formula	system	theory	remark	result
CH3CHCH2* → CH3CCH2* + H* on Si/Ti-terminated Ti5Si3(0001)	-	r2SCAN+rVV10//rev-vdW-DF2	the same calculation in rev-vdW-DF2 missed its lab check; run without spin, with rev-vdW-DF2's change with spin added; the program warned about an electronic state	Ea from the adsorbed reactant 0.68 eV; transition-state energy referenced to the vapour-phase reactant -1.33 eV
Mo(N(CH3)2)4* → Mo(N(CH3)2)3* + N(CH3)2* step on Si-covered Mo(110) (11.4 Si atoms per nm²)	lateral cell area: 1.75 nm²	RPBE//rev-vdW-DF2	includes a transfer of charge that depends on the cell, and is probably overstated; the surface itself rearranges; DFT didn't follow the whole path	Ea from the adsorbed reactant 1.29 eV
surface reaction CH2N_ads → HCN_ads + H_ads on single-crystal Pt(111)	-	rev-vdW-DF2	this method missed its lab check	Ea from the adsorbed reactant 1.16 eV
the reaction Ni(EtCp)2* → Ni(cyclo[C(CHCH3)CHCHCHCH])(EtCp)* + H* on Al/Ni-terminated NiAl(110) precovered with 4.9 C2H5 per nm²	1.64 nm² cell	r2SCAN+rVV10//rev-vdW-DF2	the same calculation in rev-vdW-DF2 missed its lab check on clean surfaces' barriers	Ea from the adsorbed reactant 1.14 eV; transition-state energy referenced to the vapour-phase reactant 0.34 eV; change in transition-state energy from the clean surface, with both energies relative to the gas 0.26 eV
elementary step SiH3N(CH3)2* → N(CH3)2* + SiH3* on CoSi(100) (Co/Si termination) precovered with 1.3 N,N'-diisopropylacetamidinate per nm²	1.56 nm² cell, iPr-amd: N,N'-diisopropylacetamidinate	optB88-vdW//rev-vdW-DF2	the same calculation in rev-vdW-DF2 missed its lab check on clean surfaces' barriers; it may split as it lands; the program warned about an electronic state; only an estimate, as no saddle converged	Ea from the adsorbed reactant 1.19 eV
reaction Ru(EtCp)(dmpd)* → Ru(CH3C(CH)CHC(CH2)CH3)(EtCp)* + H* on Ru(10-15) precovered with 11.8 H per nm²	1.69 nm² cell, dmpd: 2,4-dimethylpentadienyl	optB88-vdW//rev-vdW-DF2	the same calculation in rev-vdW-DF2 missed its lab check on clean surfaces' barriers	Ea from the adsorbed reactant 0.38 eV; transition-state energy referenced to the vapour-phase reactant -2.38 eV; change in transition-state energy from the clean surface, with both energies relative to the gas 1.41 eV
surface reaction cyclo[C(CHO)CHCHCHCH](ads) → cyclo[C(CO)CHCHCHCH](ads) + H(ads) on Rh(100)	-	RPBE//rev-vdW-DF2	-	Ea from the adsorbed reactant 0.81 eV
the reaction Ru(Me-amd)(CO)2* → Ru(CO)2* + Me-amd* on Al/Ru-terminated RuAl(110)	Me-amd: N,N'-dimethylacetamidinate	RPBE//rev-vdW-DF2	only an estimate, as no saddle converged	Ea from the adsorbed reactant 0.77 eV
CH3NH* decomposition to CH3* and NH* over the Si-terminated (210) facet of HfSi (lattice parameters ordered b < c < a)	-	r2SCAN+rVV10//rev-vdW-DF2	the same calculation in rev-vdW-DF2 missed its lab check	Ea from the adsorbed reactant 1.34 eV
dissociation of adsorbed CH2CF2 into adsorbed CHCF2 and H on Ir(100)	-	r2SCAN+rVV10//rev-vdW-DF2	the same calculation in rev-vdW-DF2 missed its lab check	Ea from the adsorbed reactant 0.35 eV; transition-state energy referenced to the vapour-phase reactant -1.59 eV
SiHCl3* → SiHCl2* + Cl* step on Ni/Si-terminated NiSi(111) carrying 1.9 preadsorbed N,N'-dimethylacetamidinate (Me-amd) ligands per nm²	1.54 nm² cell, Me-amd: N,N'-dimethylacetamidinate	optB88-vdW//rev-vdW-DF2	the same calculation in rev-vdW-DF2 missed its lab check on clean surfaces' barriers; the layer rearranges into a higher form than its reference, and a lower one may exist; the search may have missed a lower arrangement of the layer; the path may rise further; only an estimate, as no saddle converged	Ea from the adsorbed reactant 0.86 eV; transition-state energy relative to the separately adsorbed products 1.98 eV; transition-state energy referenced to the vapour-phase reactant 0.08 eV
reaction Ti(N(CH3)2)2Cl2* → Ti(N(CH3)2)2Cl* + Cl* on Si-terminated C54-TiSi2(111) precovered with 8.8 Cl per nm²	lateral cell area: 1.36 nm²	optB88-vdW//rev-vdW-DF2	the same calculation in rev-vdW-DF2 missed its lab check on clean surfaces' barriers; the surface itself rearranges; the layer rearranges into a lower form than its reference; the barrier may be too high, as the path starts above the reactants' lowest state; the saddle has no imaginary mode on a rigid slab; counts from the reactant's rearranged layer; the top may be too high, as its layer is in a higher form than the reactant's; the search may have missed a lower arrangement of the layer; may include a further rebuilding of the surface	Ea from the adsorbed reactant 1.85 eV
SiCl4* → SiCl3* + Cl* on I-precovered, Si-terminated tetragonal MoSi2(112) (5.6 I/nm²)	lateral cell area: 1.24 nm²	r2SCAN+rVV10//rev-vdW-DF2	the same calculation in rev-vdW-DF2 missed its lab check on clean surfaces' barriers; the surface itself rearranges; the barrier may be too high, as the path starts above the reactants' lowest state; the layer rearranges into a higher form than its reference, and a lower one may exist; the search may have missed a lower arrangement of the layer	Ea from the adsorbed reactant 2.44 eV
CH3CCHC(CH3)O* → CH3CCHCCH3* + O* on Co/Si-terminated CoSi2(110)	-	r2SCAN+rVV10//rev-vdW-DF2	the same calculation in rev-vdW-DF2 missed its lab check	Ea from the adsorbed reactant 0.69 eV
elementary step CH2CCHN* → CH2CCN* + H* on the Al/Cu-terminated θ-CuAl2(101) surface	-	RPBE//rev-vdW-DF2	the surface itself rearranges	Ea from the adsorbed reactant 1.37 eV
reaction Al(C2H5)2(Cp)* → Al(C2H5)2* + (Cp)* on Al-terminated D023-ZrAl3(110)	-	RPBE//rev-vdW-DF2	a reactant or product has no intact minimum; the reactant is unbound in this method, so this means little	Ea from the adsorbed reactant 0.22 eV
the reaction CH3* → CH2* + H* on Al/Ir-terminated IrAl(110) precovered with 7.8 CH3 per nm²	1.02 nm² cell	RPBE//rev-vdW-DF2	-	Ea from the adsorbed reactant 0.72 eV; transition-state energy relative to the separately adsorbed products 0.93 eV; change in transition-state energy from the clean surface, with both energies relative to the gas 1.68 eV
reaction of adsorbed Hf(NH3)Br2 to give adsorbed Hf(HBr)(NH2)Br on a slab of HfN(100) terminated by Hf/N	-	optB88-vdW//rev-vdW-DF2	the same calculation in rev-vdW-DF2 missed its lab check; only an estimate, as no saddle converged	Ea from the adsorbed reactant 1.61 eV
CHCHC* → CHC* + CH* on Si-terminated Mo5Si3(110)	-	RPBE//rev-vdW-DF2	-	Ea from the adsorbed reactant 0.83 eV
surface reaction SiH2I2_ad → SiHI2_ad + H_ad on Si-terminated NiSi2(111) in the presence of 15.6 coadsorbed Ni per nm²	lateral cell area: 1.15 nm²	optB88-vdW//rev-vdW-DF2	the same calculation in rev-vdW-DF2 missed its lab check on clean surfaces' barriers; an adsorbed state may be short-lived; it may split as it lands; the top lies below the separated reactants or products	Ea from the adsorbed reactant 0.05 eV
surface reaction Al(CH3)2* → Al(CH3)* + CH3* on η2 CuAl(001) (Al/Cu termination, b < c < a setting)	-	RPBE//rev-vdW-DF2	-	Ea from the adsorbed reactant 0.30 eV
cyclo[C(CH)CCCHCH]* → CHC(C)CHCHC* on Al-terminated Ni2Al3(10-11)	-	rev-vdW-DF2	this method missed its lab check; the saddle has no imaginary mode on a rigid slab; the barrier may be too low, as DFT didn't follow the whole path	Ea from the adsorbed reactant 1.26 eV
the reaction TaF5* → TaF4* + F* on Si-terminated TaSi2(10-12) precovered with 6.5 I per nm²	1.53 nm² cell	optB88-vdW//rev-vdW-DF2	the same calculation in rev-vdW-DF2 missed its lab check on clean surfaces' barriers; the surface itself rearranges; an adsorbed state may be short-lived; the search may have missed a lower arrangement of the layer	Ea from the adsorbed reactant 1.46 eV